Computed values

monolayer SnSe on Ru(0001) by r²SCAN+rVV10 (remark: the sheet didn't stay whole) -> interfacial separation d<sub>int</sub> 2.006 angstrom
orthorhombic In<sub>2</sub>SnO<sub>5</sub> [Cmcm], Cl<sub>O</sub> center, 8f site at (0, 0.05, 0.12), most favorable growth conditions for the defect by r²SCAN with HSE06 band edges (remark: further charges may be stable) -> defect formation enthalpy with the Fermi energy at midgap -0.31 eV
hexagonal La<sub>2</sub>O<sub>3</sub> [P-3m1], Ti<sub>La</sub> center, at the chemical potential limit most favorable to the defect by r²SCAN with HSE06 band edges -> defect formation enthalpy with the Fermi energy at midgap -0.03 eV
quadruple perovskite CaCu<sub>3</sub>Mn<sub>4</sub>O<sub>12</sub> [Im-3] by r2SCAN -> spin-wave stiffness constant D 152 meV Å², exchange stiffness A 2.9 pJ/m
orthorhombic La<sub>3</sub>AgO [Cmcm] by r²SCAN+rVV10 -> magnetic moment 0.00 μ_B/atom
tetragonal LaCo<sub>2</sub>Ga<sub>2</sub>B [P4/mmm] by r²SCAN+SOC -> magnetocrystalline anisotropy coefficient -0.15 MJ/m³, magnetic anisotropy ΔE -0.041 meV per magnetic atom
rhombohedral YAg<sub>3</sub>Te<sub>3</sub> [R-3] by r²SCAN+rVV10 shifted to the HSE06 gap -> direct absorption edge (α = 10 μm⁻¹) 2.38 eV
Rb3K3HgBr8 [R-3m] by r²SCAN+rVV10 -> EFG V<sub>zz</sub> (Hg) 0.86 ×10²¹ V/m², mercury electric field gradient (EFG) asymmetry parameter 0.00, magnitude of C<sub>Q</sub>(Hg) 8.00 MHz, Hg NQR frequency ν<sub>NQR</sub> (highest line) 4.00 MHz
amorphous Ti<sub>0.3333</sub>O<sub>0.6667</sub>, Pd<sub>Ti</sub> center by HSE06 (remark: this method failed its lab check; a learned potential made the glass) -> σ of ε(-1/-2) − E<sub>VBM</sub> over sites 0.51 eV, σ of ε(-2/-3) − E<sub>VBM</sub> over sites 0.20 eV, σ of ε(-3/-4) − E<sub>VBM</sub> over sites 0.35 eV
tetragonal ZnAu<sub>2</sub>O<sub>4</sub> [I4<sub>1</sub>/amd], gold-197 Mössbauer spectra by r2SCAN -> quadrupole splitting ΔE<sub>Q</sub> of Au -1.05 mm/s, EFG V<sub>zz</sub> (Au) -9.91 ×10²¹ V/m², gold electric field gradient (EFG) asymmetry parameter 0.11
rhombohedral ordered GeTe<sub>0.5</sub>Se<sub>0.5</sub> [R-3m], free carriers (electrons) by HSE06+SOC -> peak thermoelectric power factor per relaxation time at 300 K 100 ×10¹⁰ W/(m K² s), peak thermoelectric power factor per relaxation time at 600 K 320 ×10¹⁰ W/(m K² s), peak thermoelectric power factor per relaxation time at 900 K 540 ×10¹⁰ W/(m K² s)
orthorhombic Co<sub>4</sub>Ir [Imma], iridium-193 Mössbauer spectra by r2SCAN -> quadrupole splitting ΔE<sub>Q</sub> of Ir 0.77 mm/s, EFG V<sub>zz</sub> (Ir) 5.01 ×10²¹ V/m², iridium electric field gradient (EFG) asymmetry parameter 0.02
monoclinic Co<sub>2</sub>Ni [C2/m] by r²SCAN+SOC -> Ni orbital moment for magnetization along [1 0 −0.91] 0.047 μ_B, Ni orbital moment for magnetization along [0.47 0 1] 0.044 μ_B
triclinic C<sub>12</sub>H<sub>14</sub>HgN<sub>6</sub>S<sub>2</sub> [P-1] by r²SCAN+rVV10 -> EFG V<sub>zz</sub> (Hg) -36.5 ×10²¹ V/m², mercury electric field gradient (EFG) asymmetry parameter 0.57, magnitude of C<sub>Q</sub>(Hg) 342 MHz, Hg NQR frequency ν<sub>NQR</sub> (highest line) 180 MHz
monoclinic In<sub>3</sub>SbS<sub>6</sub> [P2<sub>1</sub>/m] by r²SCAN+SOC -> thermoelectric power of the undoped crystal along its second-best conducting axis at 900 K -369 uV/K
Ba6NiPt [P-31c] by r2SCAN -> magnitude of C<sub>Q</sub>(Ni) 0.619 MHz, Ni NQR frequency ν<sub>NQR</sub> (highest line) 0.310 MHz, EFG V<sub>zz</sub> (Pt) -1.05 ×10²¹ V/m², platinum electric field gradient (EFG) asymmetry parameter 0.00
orthorhombic Ag<sub>2</sub>HgSnSe<sub>2</sub>S<sub>2</sub> [Fmm2] by r²SCAN+rVV10 -> tin electric field gradient (EFG) asymmetry parameter 0.73
chalcopyrite CuInS<sub>2</sub> by GW (G0W0@r²SCAN) -> theoretical band gap E<sub>g</sub> 0.99 eV [measured: band gap = 1.54 eV (direct)]
tetragonal Zr<sub>3</sub>Mn<sub>2</sub>Al [P4/mmm] by r²SCAN+SOC -> magnetocrystalline anisotropy coefficient -0.038 MJ/m³, magnetic anisotropy ΔE -0.014 meV per magnetic atom
tetragonal TaNbCrMn [P4mm] by r²SCAN+SOC -> orbital magnetic moment of manganese with spins along c 0.010 μ_B, orbital magnetic moment of tantalum with spins along the a axis -0.020 μ_B, orbital magnetic moment of niobium with spins along the a axis -0.011 μ_B
amorphous As<sub>16</sub>Sb<sub>8</sub>Se<sub>76</sub> by r²SCAN+D3 (remark: a learned potential made the glass; the network and its density may be an artifact of the potential) -> energy of formation -0.013 eV atom⁻¹
monoclinic Cs<sub>6</sub>Au<sub>2</sub>HCl<sub>3</sub> [C2/m] by r²SCAN+rVV10 -> EFG V<sub>zz</sub> (Au) -0.29 ×10²¹ V/m², gold electric field gradient (EFG) asymmetry parameter 0.45, magnitude of C<sub>Q</sub>(Au) 3.89 MHz, Au NQR frequency ν<sub>NQR</sub> (highest line) 2.01 MHz
tetragonal Y<sub>2</sub>Hf<sub>2</sub>O<sub>5</sub>Se<sub>2</sub> [I4/mmm], Nb<sub>Hf</sub> center, at the chemical potential limit most favorable to the defect by r²SCAN with HSE06 band edges (remark: further charges may be stable) -> formation energy (charge +1, Fermi level at VBM) -0.56 eV, formation energy (charge 0, Fermi level at VBM) 1.08 eV, formation energy (charge -1, Fermi level at VBM) 3.68 eV, formation energy (charge -3, Fermi level at VBM) 10.83 eV
rhombohedral VFe<sub>4</sub>AlSi<sub>2</sub> [R-3m], hole-type charge carriers by HSE06+SOC -> peak thermoelectric power factor per relaxation time at 300 K 12 ×10¹⁰ W/(m K² s), peak thermoelectric power factor per relaxation time at 600 K 33 ×10¹⁰ W/(m K² s), peak thermoelectric power factor per relaxation time at 900 K 54 ×10¹⁰ W/(m K² s)
monoclinic Ag<sub>2</sub>HgGeTe<sub>2</sub>S<sub>2</sub> [C2], Ni<sub>Ge</sub> center by HSE06 -> ε(-/2-) − E<sub>v</sub> 0.46 eV, E<sub>c</sub> − ε(-/2-) 0.40 eV
zincite (ZnO), H<sub>O</sub> center by HSE06 (remark: further charges may be stable) -> ε(+/0) − E<sub>v</sub> 2.49 eV [measured: ZnO (P63mc): defect level below the conduction band = 30 meV (for H, donor, approximate, EPR)]
tetragonal Cu<sub>2</sub>BeSnS<sub>4</sub> [I-42m], Fe<sub>Sn</sub> center by HSE06 -> ε(-/2-) − E<sub>v</sub> 1.13 eV, E<sub>c</sub> − ε(-/2-) 0.03 eV
triclinic Li<sub>4</sub>FeN<sub>2</sub> [P-1] by r2SCAN -> CBM effective mass 1.80 m_0
cubic MnRuIrSi [F-43m], iridium-193 Mössbauer spectra by r2SCAN -> iridium electric field gradient (EFG) asymmetry parameter 0.00
hexagonal Ba<sub>3</sub>(BO<sub>3</sub>)As [P6<sub>3</sub>/mmc], hole-type charge carriers by HSE06+SOC -> peak thermoelectric power factor per relaxation time at 900 K 49 ×10¹⁰ W/(m K² s)
monoclinic Ba<sub>4</sub>PdAg [C2/c] by r²SCAN+rVV10 -> EFG V<sub>zz</sub> (Pd) 0.83 ×10²¹ V/m², palladium electric field gradient (EFG) asymmetry parameter 0.68, magnitude of C<sub>Q</sub>(Pd) 13.3 MHz, Pd NQR frequency ν<sub>NQR</sub> (highest line) 3.70 MHz, EFG V<sub>zz</sub> (Ag) 1.82 ×10²¹ V/m², silver electric field gradient (EFG) asymmetry parameter 0.51
trigonal NaTlOsF<sub>6</sub> [P312] by r2SCAN -> EFG V<sub>zz</sub> (Os) 38.7 ×10²¹ V/m², osmium electric field gradient (EFG) asymmetry parameter 0.18, magnitude of C<sub>Q</sub>(Os) 805 MHz, Os NQR frequency ν<sub>NQR</sub> (highest line) 405 MHz